BeSi4O9 (space group C2) by HSEsol -> net magnetic moment μ 0.0 μ_B/atom
HfTiRu4Ge2 (space group R-3m) by r²SCAN -> net magnetic moment μ 0.0 μ_B/atom